Calculated properties

According to r²SCAN+rVV10, a hexagonal AlN(0001)A/cubic ZrO₂(111) stack has a shortest distance across of 1.81 Å.
According to r²SCAN+rVV10 with HSE06 band edges, a Mn5Si3-type Ti₅Si₃(0001) contact on cubic CdF₂(111) (remark: this method failed a lab check: a barrier's change between two metals on one substrate) has an electron barrier of 0.210 eV and a hole barrier of 5.01 eV.
According to a dielectric-dependent hybrid + SOC, the CaSnO₃/BiGaₓIn₁₋ₓO₃ (x = 0.5) heterojunction (substrate: SrHf₀.₂₅Ti₀.₇₅O₃(001)) has a hole barrier from the first layer into the second of -1.68 eV, a computed first layer's gap of 5.00 eV and a computed second layer's gap of 3.55 eV.
At the r²SCAN+rVV10 level, a trigonal SiTe₂(011̄1)/orthorhombic GdAlO₃(100) stack (remark: this method failed a lab check: work of separation) shows a work of separation of 0.852 J/m².
At the r²SCAN+rVV10 level, a cubic BaF₂(110)/cubic Y₂O₃(110) stack shows a work of separation of 0.897 J/m², a shortest distance across of 2.26 Å and an interface dipole of -0.607 eV.
At the r²SCAN+rVV10 level, a face-centered cubic Pb(111)/cubic SrS(100) stack (remark: this method failed a lab check: work of separation) shows a work of separation of 0.487 J/m².
According to r²SCAN+rVV10 with HSE06 band edges, cubic ZnS(100) on spinel MgSc₂S₄(100), coincidence cell 2 has a valence offset (film less substrate) of -0.218 eV and a conduction offset (film less substrate) of 0.578 eV.
At the r2SCAN meta-GGA level, Ti₂SnO (P6₃/mmc) shows a mass that the first step takes up as Al of 2.3 %.
According to r²SCAN+rVV10 with HSE06 band edges, hexagonal GaN(112̄0) on orthorhombic Ge₂ON₂(110) has a valence offset (film less substrate) of 1.10 eV and a conduction offset (film less substrate) of -0.163 eV.
At the r²SCAN+rVV10 level, a 3C-Ag(111)/rhombohedral LiCoO₂(0001) stack (remark: this method failed a lab check: work of separation) shows a work of separation of 0.762 J/m².
At the r²SCAN+rVV10 level, the W(110)/Ta-terminated tungsten carbide-structured TaN(101̄1) interface shows a work of separation of 5.33 J/m², a work of adhesion (at most twice the metal's surface energy) of 5.33 J/m², a contact angle of 68.7 degrees and a spacing of 2.24 Å.
According to r²SCAN+rVV10, a monoclinic LaTaO₄(001)/monoclinic Ta₂O₅(100) stack has a work of separation of 1.21 J/m² and a shortest distance across of 2.03 Å.